Crystal, Symmetry, Case, Theory, Remark, Directionally averaged hole effective mass (harmonic mean) [m₀]
rhombohedral NaSbSe₂, R-3m, -, DFT (PBEsol), doubtful, 0.659
Ba2TiPbO6, Amm2, +3.6% biaxial strain in the (100) plane, DFT (PBE), -, 1.318
trigonal Sc₂Ge₂Se₅, P-3m1, -, rev-vdW-DF2, -, 0.707
trigonal ordered Ga₀.₅Al₀.₅N, P3m1, "biaxial ε_∥ = -3%, (0001) plane", revPBE+D3(BJ), -, 0.681
hexagonal magnesium oxide, P6₃mc, -, DFT (PBE), doubtful, 1.077
cubic Sr₂HfGeO₆, Fm-3m, using the Sr₂HfSnO₆ cell parameters, r²SCAN+rVV10, -, 1.255
orthorhombic ordered Sn₀.₂₅Ge₀.₂₅Si₀.₅O₂, Pmmm, -, DFT (r2SCAN), -, 1.497
cubic spinel zinc indate, -, -, DFT (LDA), doubtful, 1.803